Task: estimate the HSE06 (partly with r2SCAN force constants) + T-matrix and Boltzmann transport result for the point defect Sb_C in 3C-SiC (F-43m) ([defect] = 1×10²⁰ cm⁻³, q = +1, ignoring scattering from mobile carriers) (remark: the same calculation in r2SCAN missed its lab check on dopants that give free carriers; the defect's scattering is probably a little low).
Answer: mean inverse phonon lifetime at 2 THz from defect-induced force-constant changes alone 0.080 ns⁻¹, mean inverse phonon lifetime at 3 THz from defect-induced force-constant changes alone 0.46 ns⁻¹, mean inverse phonon lifetime at 4 THz from defect-induced force-constant changes alone 1.9 ns⁻¹, mean inverse phonon lifetime at 6 THz from defect-induced force-constant changes alone 18 ns⁻¹, mean inverse phonon lifetime at 8 THz from defect-induced force-constant changes alone 170 ns⁻¹ and mean inverse phonon lifetime at 12 THz from defect-induced force-constant changes alone 91 ns⁻¹

Q: What does HSE06 (partly with r2SCAN force constants) + T-matrix and Boltzmann transport give for Li on Ga's site in β-Ga2O3 (C2/m) (tetrahedral Ga site, charge -2, no free-carrier scattering, 1e20 defects/cm³) (remark: the same calculation in r2SCAN missed its lab check on dopants that give free carriers; the defect's scattering is probably a little low; the change in the bonds probably reaches beyond the atoms calculated)?
A: The mean inverse phonon lifetime at 1.5 THz from defect-induced force-constant changes alone is 1.7 ns⁻¹, the mean inverse phonon lifetime at 2 THz from defect-induced force-constant changes alone is 7.6 ns⁻¹, the mean inverse phonon lifetime at 3 THz from defect-induced force-constant changes alone is 43 ns⁻¹, the mean inverse phonon lifetime at 4 THz from defect-induced force-constant changes alone is 96 ns⁻¹ and the mean inverse phonon lifetime at 6 THz from defect-induced force-constant changes alone is 99 ns⁻¹.

Task: estimate the r2SCAN + T-matrix and Boltzmann transport result for the point defect H_i in zinc blende GaAs (F-43m) ([defect] = 1×10²⁰ cm⁻³, q = +1, ignoring scattering from mobile carriers) (remark: this method missed its lab check on dopants that give free carriers; the defect's scattering is probably a little low; rough, as an atom is too loosely held to be harmonic).
Answer: mean inverse phonon lifetime at 0.5 THz from defect-induced force-constant changes alone 0.046 ns⁻¹, mean inverse phonon lifetime at 1 THz from defect-induced force-constant changes alone 1.2 ns⁻¹, mean inverse phonon lifetime at 1.5 THz from defect-induced force-constant changes alone 20 ns⁻¹, mean inverse phonon lifetime at 2 THz from defect-induced force-constant changes alone 55 ns⁻¹, mean inverse phonon lifetime at 3 THz from defect-induced force-constant changes alone 24 ns⁻¹ and mean inverse phonon lifetime at 4 THz from defect-induced force-constant changes alone 4.0 ns⁻¹

Task: estimate the PBEsol (partly with r2SCAN force constants) + T-matrix and Boltzmann transport result for the point defect Ca_Si in zinc blende GeSi (F-43m) (ordered cell, q = 0, Ca relaxed off-site, n_def = 1e20 cm⁻³) (remark: the same calculation in r2SCAN missed its lab check; rough, as its electronic state depends on the k-points; the real, disordered material conducts heat much less well; rough, as an atom is too loosely held to be harmonic; rough, as it relaxed to another structure than r2SCAN's; that move may be an artifact of one k-point; rough, as its distortion may be an artifact of one k-point; sensitive to a small gap between the defect's levels).
Answer: mean inverse phonon lifetime at 0.5 THz from defect-induced force-constant changes alone 0.63 ns⁻¹, mean inverse phonon lifetime at 1 THz from defect-induced force-constant changes alone 27 ns⁻¹, mean inverse phonon lifetime at 1.5 THz from defect-induced force-constant changes alone 230 ns⁻¹, mean inverse phonon lifetime at 2 THz from defect-induced force-constant changes alone 160 ns⁻¹, mean inverse phonon lifetime at 3 THz from defect-induced force-constant changes alone 150 ns⁻¹ and mean inverse phonon lifetime at 4 THz from defect-induced force-constant changes alone 120 ns⁻¹

Task: estimate the PBEsol (partly with r2SCAN force constants) + T-matrix and Boltzmann transport result for interstitial H in BN (F-43m) (charge -1, no free-carrier scattering, 1e20 defects/cm³) (remark: the same calculation in r2SCAN missed its lab check on dopants that give free carriers; the defect's scattering is probably a little low).
Answer: mean inverse phonon lifetime at 3 THz from defect-induced force-constant changes alone 0.16 ns⁻¹, mean inverse phonon lifetime at 4 THz from defect-induced force-constant changes alone 0.59 ns⁻¹, mean inverse phonon lifetime at 6 THz from defect-induced force-constant changes alone 5.2 ns⁻¹, mean inverse phonon lifetime at 8 THz from defect-induced force-constant changes alone 120 ns⁻¹, mean inverse phonon lifetime at 12 THz from defect-induced force-constant changes alone 150 ns⁻¹ and mean inverse phonon lifetime at 16 THz from defect-induced force-constant changes alone 94 ns⁻¹

Q: What does r2SCAN + T-matrix and Boltzmann transport give for the point defect Si_Zn in wurtzite ZnO (P6_3mc) ([defect] = 1×10²⁰ cm⁻³, q = +2, ignoring scattering from mobile carriers) (remark: this method missed its lab check on dopants that give free carriers; the defect's scattering is probably a little low; the longest shear waves are probably too slow)?
A: The mean inverse phonon lifetime at 0.5 THz from defect-induced force-constant changes alone is 0.022 ns⁻¹ and the mean inverse phonon lifetime at 1 THz from defect-induced force-constant changes alone is 0.35 ns⁻¹.

Q: What does HSE06 (partly with r2SCAN force constants) + T-matrix and Boltzmann transport give for the point defect Fe_Al in sapphire (Al2O3) (neutral defect with 5 unpaired electrons, concentration 1 × 10²⁰ cm⁻³) (remark: the same calculation in r2SCAN missed its lab check; leaves out scattering by the defect's spin or reorientation)?
A: The mean inverse phonon lifetime at 2 THz from defect-induced force-constant changes alone is 0.040 ns⁻¹, the mean inverse phonon lifetime at 3 THz from defect-induced force-constant changes alone is 0.21 ns⁻¹, the mean inverse phonon lifetime at 4 THz from defect-induced force-constant changes alone is 0.74 ns⁻¹, the mean inverse phonon lifetime at 6 THz from defect-induced force-constant changes alone is 6.0 ns⁻¹, the mean inverse phonon lifetime at 8 THz from defect-induced force-constant changes alone is 28 ns⁻¹ and the mean inverse phonon lifetime at 12 THz from defect-induced force-constant changes alone is 38 ns⁻¹.

Q: What does HSE06 (partly with r2SCAN force constants) + T-matrix and Boltzmann transport give for Nb on In's site in zinc-blende InP (F-43m) (charge +2, no free-carrier scattering, 1e20 defects/cm³) (remark: the same calculation in r2SCAN missed its lab check on dopants that give free carriers; the defect's scattering is probably a little low; from a small supercell, whose images affect the defect strongly)?
A: The mean inverse phonon lifetime at 0.5 THz from defect-induced force-constant changes alone is 0.068 ns⁻¹, the mean inverse phonon lifetime at 1 THz from defect-induced force-constant changes alone is 1.8 ns⁻¹, the mean inverse phonon lifetime at 1.5 THz from defect-induced force-constant changes alone is 19 ns⁻¹, the mean inverse phonon lifetime at 2 THz from defect-induced force-constant changes alone is 54 ns⁻¹ and the mean inverse phonon lifetime at 3 THz from defect-induced force-constant changes alone is 58 ns⁻¹.

Q: What does HSE06 (partly with r2SCAN force constants) + T-matrix and Boltzmann transport give for the point defect Hf_Mg in B1 MgO ([defect] = 1×10²⁰ cm⁻³, q = +2, ignoring scattering from mobile carriers) (remark: the same calculation in r2SCAN missed its lab check on dopants that give free carriers; the defect's scattering is probably a little low)?
A: The mean inverse phonon lifetime at 2 THz from defect-induced force-constant changes alone is 0.079 ns⁻¹, the mean inverse phonon lifetime at 3 THz from defect-induced force-constant changes alone is 0.62 ns⁻¹, the mean inverse phonon lifetime at 4 THz from defect-induced force-constant changes alone is 2.1 ns⁻¹, the mean inverse phonon lifetime at 6 THz from defect-induced force-constant changes alone is 11 ns⁻¹, the mean inverse phonon lifetime at 8 THz from defect-induced force-constant changes alone is 88 ns⁻¹ and the mean inverse phonon lifetime at 12 THz from defect-induced force-constant changes alone is 200 ns⁻¹.

Q: What does HSE06 (partly with r2SCAN force constants) + T-matrix and Boltzmann transport give for the point defect Fe_i in wurtzite AlN (neutral defect with 2 unpaired electrons, concentration 1 × 10²⁰ cm⁻³) (remark: the same calculation in r2SCAN missed its lab check; leaves out scattering by the defect's spin or reorientation)?
A: The mean inverse phonon lifetime at 2 THz from defect-induced force-constant changes alone is 0.28 ns⁻¹, the mean inverse phonon lifetime at 3 THz from defect-induced force-constant changes alone is 1.7 ns⁻¹, the mean inverse phonon lifetime at 4 THz from defect-induced force-constant changes alone is 6.5 ns⁻¹, the mean inverse phonon lifetime at 6 THz from defect-induced force-constant changes alone is 54 ns⁻¹, the mean inverse phonon lifetime at 8 THz from defect-induced force-constant changes alone is 110 ns⁻¹ and the mean inverse phonon lifetime at 12 THz from defect-induced force-constant changes alone is 110 ns⁻¹.

Task: estimate the PBEsol (partly with r2SCAN force constants) + T-matrix and Boltzmann transport result for Cu on B's site in cubic BAs (F-43m) (charge -2, no free-carrier scattering, 1e20 defects/cm³) (remark: the same calculation in r2SCAN missed its lab check on dopants that give free carriers).
Answer: mean inverse phonon lifetime at 1.5 THz from defect-induced force-constant changes alone 0.26 ns⁻¹, mean inverse phonon lifetime at 2 THz from defect-induced force-constant changes alone 0.90 ns⁻¹, mean inverse phonon lifetime at 3 THz from defect-induced force-constant changes alone 8.5 ns⁻¹, mean inverse phonon lifetime at 4 THz from defect-induced force-constant changes alone 100 ns⁻¹, mean inverse phonon lifetime at 6 THz from defect-induced force-constant changes alone 50 ns⁻¹ and mean inverse phonon lifetime at 8 THz from defect-induced force-constant changes alone 29 ns⁻¹

Task: estimate the r2SCAN + T-matrix and Boltzmann transport result for the point defect Mo_i in diamond cubic Si (Fd-3m) (uncharged defects, concentration 1×10^20 cm^-3) (remark: this method missed its lab check).
Answer: mean inverse phonon lifetime at 1 THz from defect-induced force-constant changes alone 0.027 ns⁻¹, mean inverse phonon lifetime at 1.5 THz from defect-induced force-constant changes alone 0.16 ns⁻¹, mean inverse phonon lifetime at 2 THz from defect-induced force-constant changes alone 0.70 ns⁻¹, mean inverse phonon lifetime at 3 THz from defect-induced force-constant changes alone 14 ns⁻¹, mean inverse phonon lifetime at 4 THz from defect-induced force-constant changes alone 120 ns⁻¹ and mean inverse phonon lifetime at 6 THz from defect-induced force-constant changes alone 140 ns⁻¹

Q: What does r2SCAN + T-matrix and Boltzmann transport give for the point defect B_In in ZnInGaO4 (R3m) (ordered approximant, uncharged defects at 1 x 10^20/cm3, boron relaxed out of the substitutional site, much like a close vacancy–interstitial pair) (remark: this method missed its lab check; the real, disordered material conducts heat much less well)?
A: The mean inverse phonon lifetime at 0.5 THz from defect-induced force-constant changes alone is 0.11 ns⁻¹, the mean inverse phonon lifetime at 1 THz from defect-induced force-constant changes alone is 1.7 ns⁻¹, the mean inverse phonon lifetime at 1.5 THz from defect-induced force-constant changes alone is 9.5 ns⁻¹, the mean inverse phonon lifetime at 2 THz from defect-induced force-constant changes alone is 31 ns⁻¹, the mean inverse phonon lifetime at 3 THz from defect-induced force-constant changes alone is 100 ns⁻¹ and the mean inverse phonon lifetime at 4 THz from defect-induced force-constant changes alone is 120 ns⁻¹.